Calculated properties

Q: What does r2SCAN give for CuGa$_{5}$O$_{8}$ (F-43m)?
A: The nearest neighbours (Ga–O) is 1.92 Å and the nearest neighbours (Cu–O) is 1.99 Å.

Task: estimate the r2SCAN result for Sc7P3 (P63mc).
Answer: nearest neighbours (Sc–P) 2.63 Å

Q: What does r2SCAN give for zircon-type YbVO$_{4}$?
A: The nearest neighbours (V–O) is 1.71 Å and the nearest neighbours (Yb–O) is 2.26 Å.

Task: estimate the r2SCAN+U result for MnSe$_{3}$O$_{9}$ (Cc).
Answer: nearest neighbours (Se–O) 1.60 Å and nearest neighbours (Mn–O) 2.14 Å

Q: What does r2SCAN give for alpha-PbO2-type GeO$_{2}$ (Pbcn)?
A: The nearest neighbours (Ge–O) is 1.87 Å.

Task: estimate the r2SCAN result for LaRhTeO$_{6}$ (P-31c).
Answer: nearest neighbours (Te–O) 1.94 Å, nearest neighbours (Rh–O) 2.04 Å and nearest neighbours (La–O) 2.44 Å

Task: estimate the r2SCAN+rVV10 result for ordered Hg$_{0.75}$Cd$_{0.25}$S (Pmn2$_{1}$).
Answer: nearest neighbours (Cd–S) 2.53 Å and nearest neighbours (Hg–S) 2.55 Å

Q: What does r2SCAN give for Li2B3O4F3 (P212121)?
A: The nearest neighbours (B–O) is 1.36 Å, the nearest neighbours (B–F) is 1.43 Å and the nearest neighbours (Li–F) is 1.84 Å.

Task: estimate the r2SCAN result for Ba$_{2}$Ir$_{3}$O$_{8}$ (C2/m).
Answer: nearest neighbours (Ir–O) 1.99 Å and nearest neighbours (Ba–O) 2.54 Å

Task: estimate the r2SCAN+rVV10 result for Rb$_{6}$Au$_{2}$I$_{3}$Br (C2/m).
Answer: nearest neighbours (Rb–Br) 3.45 Å, nearest neighbours (Rb–Au) 3.47 Å and nearest neighbours (Rb–I) 3.61 Å

Task: estimate the r2SCAN result for KGaCr2O8 (C2/m).
Answer: nearest neighbours (Cr–O) 1.59 Å, nearest neighbours (Ga–O) 1.96 Å and nearest neighbours (K–O) 2.78 Å

Q: What does r2SCAN give for CaCoN3 (C2/m)?
A: The nearest neighbours (N–N) is 1.16 Å, the nearest neighbours (Co–N) is 1.70 Å and the nearest neighbours (Ca–N) is 2.39 Å.

Task: estimate the r2SCAN result for Li$_{4}$TaN$_{3}$ (Ibca).
Answer: nearest neighbours (Ta–N) 1.90 Å and nearest neighbours (Li–N) 2.01 Å

Q: What does r2SCAN+U give for FeSbO2 (R-3m)?
A: The nearest neighbours (Fe–O) is 2.09 Å and the nearest neighbours (Sb–O) is 2.18 Å.

Task: estimate the r2SCAN+U result for Zr$_{9}$VO$_{20}$ (P1).
Answer: nearest neighbours (V–O) 1.84 Å and nearest neighbours (Zr–O) 1.98 Å

Q: What does r2SCAN give for Zn$_{2}$HfO$_{4}$ (C2/m)?
A: The nearest neighbours (Zn–O) is 1.89 Å and the nearest neighbours (Hf–O) is 2.09 Å.